## TlInCl2 (Fm-3m)
HSE results
theoretical E_gap: 2.1 eV